{"formula": "an isolated pair of neutral Ti and Kr atoms", "case": "lowest electronic state found, spin-unrestricted", "xc": "scalar-relativistic r2SCAN", "net number of unpaired spins at a separation of 2.6 Å": 4, "net number of unpaired spins at a separation of 2.8 Å": 4, "net number of unpaired spins at a separation of 3 Å": 4}
{"formula": "gas-phase dissociation ZrF4(thf)⁺ (in loosely held pieces) → ZrF4 + THF⁺", "case": "thf: tetrahydrofuran", "xc": "ωB97M-V//ωB97X-D3(BJ)", "remark": "not checked against measurements", "dissociation energy at 0 K [eV]": 0.27}
{"formula": "wurtzite aluminum nitride", "case": "germanium at the aluminum position (GeAl), charge 0, spin 1/2, about Cs symmetry, nucleus: N with 3 Al at 1.86 to 1.90 Å and 1 Ge at 1.99 Å, 1.99 Å from the atom with the most spin, mean of 2 alike", "xc": "DFT-HSE06", "remark": "this charge is never the stable one", "integrated p spin density inside the atomic PAW sphere [electrons]": 0.088}
{"formula": "layered hexagonal (held flat) Al0.83Sc0.17N with La on 2.08% of the cation sites", "case": "stress-free, one quasi-random Al39Sc8LaN48 cell", "xc": "HSE06 on r2SCAN+rVV10 geometries", "remark": "not checked against measurements", "energy difference from the wurtzite phase, E − E_wurtzite [meV per formula unit]": 166.0}